Computed values

Q: What does r2SCAN with semicore states give for the 60 In atoms in indium zinc oxide (amorphous, 5 In per 1 Zn) (pristine, quenched model 7) (remark: such values missed their lab check, which had only other elements; a learned potential made the glass)?
A: The mean absolute ¹¹⁵In NQCC (C_Q) over all In nuclei is 218 MHz, the average magnitude of C_Q(¹¹⁵In) for the 30 In atoms bonded to 5 O is 222 MHz and the average magnitude of C_Q(¹¹⁵In) for the 28 In atoms bonded to 6 O is 208 MHz.

Task: estimate the r2SCAN with semicore states result for the 24 In atoms in amorphous oxide with a metal composition of In:Ga:Zn = 2:3:1 (pristine, quenched model 6) (remark: such values missed their lab check, which had only other elements; a learned potential made the glass).
Answer: mean absolute ¹¹⁵In NQCC (C_Q) over all In nuclei 238 MHz, average magnitude of C_Q(¹¹⁵In) for the 10 In atoms bonded to 5 O 281 MHz and average magnitude of C_Q(¹¹⁵In) for the 13 In atoms bonded to 6 O 206 MHz

Task: estimate the r2SCAN with semicore states result for the 12 In atoms in amorphous In-Ga oxide (In:Ga = 1:5) (defect-free, quenched sample 7) (remark: such values missed their lab check, which had only other elements; a learned potential made the glass).
Answer: mean absolute ¹¹⁵In NQCC (C_Q) over all In nuclei 227 MHz, average magnitude of C_Q(¹¹⁵In) for the 4 In atoms bonded to 5 O 218 MHz and average magnitude of C_Q(¹¹⁵In) for the 6 In atoms bonded to 6 O 194 MHz